First-principles data

Within LAK on r2SCAN geometries, an O atom (bonded to 1 In, 1 Ga and 2 Zn; 2.77 Å from the defect) at interstitial H (charge -1; as a hydroxyl; nearest metals Zn at 2.4 Å, Zn at 2.6 Å, In at 2.8 Å, Zn at 3.2 Å and In at 3.3 Å) in low-density amorphous structure of InGaZnO4 at 5.53 grams per cubic centimetre (remark: such values missed their lab check; a learned potential made the glass; metals trap two of the electrons, and in HSE06 such forms are almost never as stable as charge +1; the sign means little, as η is near 1) is found to have an electric quadrupole coupling constant C_Q of the O-17 nucleus of -1.89 MHz.